amorphous oxide of Ga and Zn in the atomic ratio 5:1, O atom (bonded to 3 Ga; 3.74 Å from the defect) at interstitial H (charge +1; as a hydroxyl; nearest metals Ga at 2.4 Å, Ga at 2.4 Å, Ga at 2.5 Å, Ga at 2.9 Å and Zn at 3.1 Å) by HSE06 on r2SCAN geometries (remark: such values missed their lab check; a learned potential made the glass) => quadrupole coupling C_Q of ¹⁷O 6.23 MHz
amorphous InGaZnO_x (In/Ga/Zn molar ratio 2/3/1), O atom (bonded to 2 In and 1 Ga; 3.05 Å from the defect) at an O vacancy (charge +2; the missing O was bonded to 3 In; nearest metals In at 2.2 Å, In at 2.4 Å, In at 2.7 Å, Ga at 2.8 Å and Zn at 3.3 Å) by r²SCAN (remark: such values missed their lab check; a learned potential made the glass) => quadrupole coupling C_Q of ¹⁷O 6.43 MHz, field-gradient asymmetry η 0.33